Simulation summary

Within PET-MAD-S 1.6 (machine-learned potential), monoclinic Zn2HgS2Te (space group No. 8) is found to have a shear modulus (Hill average) of 22.74 GPa, a Young's modulus (Hill average) of 60.26 GPa, a Poisson's ratio (Hill average) of 0.325, a longitudinal speed of sound in a polycrystal of 3.839 km/s, a transverse speed of sound in a polycrystal of 1.956 km/s and an elastic Debye temperature of 225.1 K.

Within v2-sregTM, Pt3Se (space group Cmcm) (at 12 GPa) is found to have a density of states within about 0.2 eV of the Fermi level of 0.664 states/eV per atom.

Ba2ZnTeO6 (space group R-3m) was studied in DFT-PBEsol, where its formation energy equals -2.11 eV/atom.

Within DFT-r2SCAN, Cs2Na2HfS4 (space group C222) is found to have an electron effective mass of 0.53 m_e.